Calculated properties

At the DFT (r2SCAN) level, hexagonal Mg₂Pd₆Te [P6̄2m] shows a colour CIELAB (L*) of 83, a colour CIELAB (a*) of -1, a colour CIELAB (b*) of 12 and a colour CIELAB (C*) of 12.

According to DFT (r2SCAN), monoclinic Zr₈N₇ [C2/m] has a colour CIELAB (L*) of 87, a colour CIELAB (a*) of -1, a colour CIELAB (b*) of 8 and a colour CIELAB (C*) of 8.

At the DFT (r2SCAN) level, tetragonal Cr₂NiRh₅ [I4/mmm] shows a colour CIELAB (L*) of 86, a colour CIELAB (a*) of 1, a colour CIELAB (b*) of -1 and a colour CIELAB (C*) of 1.

According to DFT (r2SCAN), TiCo4Al [F-43m] has a colour CIELAB (L*) of 80, a colour CIELAB (a*) of 4, a colour CIELAB (b*) of -1 and a colour CIELAB (C*) of 4.

According to DFT (r2SCAN), cubic FeIrAl₂ [Fm3̄m] has a colour CIELAB (L*) of 77, a colour CIELAB (a*) of 0.00, a colour CIELAB (b*) of 9 and a colour CIELAB (C*) of 9.

According to DFT (r2SCAN), Pd5ZnIn4 [P4/mmm] has a colour CIELAB (L*) of 73, a colour CIELAB (a*) of 15, a colour CIELAB (b*) of 7 and a colour CIELAB (C*) of 16.

At the DFT (r2SCAN) level, triclinic PdAuAl [P1̄] shows a colour CIELAB (L*) of 80, a colour CIELAB (a*) of 1, a colour CIELAB (b*) of 6 and a colour CIELAB (C*) of 6.

At the DFT (r2SCAN) level, monoclinic LaYNi [P2₁/m] shows a colour CIELAB (L*) of 78, a colour CIELAB (a*) of 0.00, a colour CIELAB (b*) of 3 and a colour CIELAB (C*) of 3.

At the DFT (r2SCAN) level, rhombohedral Hf₂Pd₃Cu₃ [R32] shows a colour CIELAB (L*) of 78, a colour CIELAB (a*) of -1, a colour CIELAB (b*) of 5 and a colour CIELAB (C*) of 5.

At the DFT (r2SCAN) level, HfPd5P [P4/mmm] shows a colour CIELAB (L*) of 81, a colour CIELAB (a*) of -4, a colour CIELAB (b*) of 6 and a colour CIELAB (C*) of 7.

According to DFT (r2SCAN), monoclinic YRhZn₃ [P2₁/m] has a colour CIELAB (L*) of 80, a colour CIELAB (a*) of 1, a colour CIELAB (b*) of 5 and a colour CIELAB (C*) of 5.

At the DFT (r2SCAN) level, tetragonal Ti₂AgZn [P4mm] shows a colour CIELAB (L*) of 82, a colour CIELAB (a*) of -1, a colour CIELAB (b*) of 3 and a colour CIELAB (C*) of 3.

According to DFT (r2SCAN), Rh3IrGa4 [P4/mmm] has a colour CIELAB (L*) of 74, a colour CIELAB (a*) of -2, a colour CIELAB (b*) of -1 and a colour CIELAB (C*) of 2.

At the DFT (r2SCAN) level, hexagonal SrNi₂Ge [P6₃/mmc] shows a colour CIELAB (L*) of 73, a colour CIELAB (a*) of 1, a colour CIELAB (b*) of -3 and a colour CIELAB (C*) of 3.

At the DFT (r2SCAN) level, tetragonal Zr₃Ag₂Zn [P4/mmm] shows a colour CIELAB (L*) of 78, a colour CIELAB (a*) of 2, a colour CIELAB (b*) of 7 and a colour CIELAB (C*) of 7.

According to DFT (r2SCAN), SrRhGa2 [Cmcm] has a colour CIELAB (L*) of 79, a colour CIELAB (a*) of 4, a colour CIELAB (b*) of 16 and a colour CIELAB (C*) of 16.

According to DFT (r2SCAN), tetragonal Hf₅BN₄ [I4/m] has a colour CIELAB (L*) of 70, a colour CIELAB (a*) of 17, a colour CIELAB (b*) of 21 and a colour CIELAB (C*) of 28.

According to DFT (r2SCAN), tetragonal Ca₂MgIr₃Si₄ [P4̄m2] has a colour CIELAB (L*) of 79, a colour CIELAB (a*) of 7, a colour CIELAB (b*) of 10 and a colour CIELAB (C*) of 12.

At the DFT (r2SCAN) level, Mg2Zn3Al [R-3m] shows a colour CIELAB (L*) of 91, a colour CIELAB (a*) of 0.00, a colour CIELAB (b*) of -1 and a colour CIELAB (C*) of 1.

At the DFT (r2SCAN) level, LaCuAuGa2 [Imm2] shows a colour CIELAB (L*) of 80, a colour CIELAB (a*) of -2, a colour CIELAB (b*) of 7 and a colour CIELAB (C*) of 7.

At the DFT (r2SCAN) level, tetragonal Pt₅InSb [P4/mmm] shows a colour CIELAB (L*) of 86, a colour CIELAB (a*) of -3, a colour CIELAB (b*) of 4 and a colour CIELAB (C*) of 4.

According to DFT (r2SCAN), SrCaCuGe3 [Fmmm] has a colour CIELAB (L*) of 73, a colour CIELAB (a*) of -1, a colour CIELAB (b*) of -2 and a colour CIELAB (C*) of 3.

At the DFT (r2SCAN) level, tetragonal Fe₆RhSi [P4/mmm] shows a colour CIELAB (L*) of 81, a colour CIELAB (a*) of 1, a colour CIELAB (b*) of 5 and a colour CIELAB (C*) of 5.

At the DFT (r2SCAN) level, orthorhombic BaAgIn₃ [Cmcm] shows a colour CIELAB (L*) of 78, a colour CIELAB (a*) of 3, a colour CIELAB (b*) of -2 and a colour CIELAB (C*) of 4.

According to DFT (r2SCAN), Ca2IrCuAl4 [Amm2] has a colour CIELAB (L*) of 75, a colour CIELAB (a*) of 6, a colour CIELAB (b*) of 3 and a colour CIELAB (C*) of 7.

According to DFT (r2SCAN), B2 MgAg [Pm3̄m] has a colour CIELAB (L*) of 89, a colour CIELAB (a*) of -6, a colour CIELAB (b*) of -6 and a colour CIELAB (C*) of 9.

According to DFT (r2SCAN), hexagonal Gd₂CBr [P6₃/mmc] has a colour CIELAB (L*) of 55, a colour CIELAB (a*) of 5, a colour CIELAB (b*) of -9 and a colour CIELAB (C*) of 10.

According to DFT (r2SCAN), rhombohedral ScTaC₂ [R3̄m] has a colour CIELAB (L*) of 72, a colour CIELAB (a*) of 0.00, a colour CIELAB (b*) of 3 and a colour CIELAB (C*) of 3.

According to DFT (r2SCAN), tetragonal Sc₄MgIn₅ [P4/mmm] has a colour CIELAB (L*) of 79, a colour CIELAB (a*) of -1, a colour CIELAB (b*) of -3 and a colour CIELAB (C*) of 3.

According to r2SCAN+rVV10, monoclinic Ta₂IrS₆ [C2/m] has a colour CIELAB (L*) of 64, a colour CIELAB (a*) of -2, a colour CIELAB (b*) of 1 and a colour CIELAB (C*) of 3.

At the DFT (r2SCAN) level, NiPSe [Pmn21] shows a colour CIELAB (L*) of 75, a colour CIELAB (a*) of -3, a colour CIELAB (b*) of -3 and a colour CIELAB (C*) of 4.

At the DFT (r2SCAN) level, hexagonal PrCo₄B [P6/mmm] shows a colour CIELAB (L*) of 80, a colour CIELAB (a*) of 0.00, a colour CIELAB (b*) of 3 and a colour CIELAB (C*) of 3.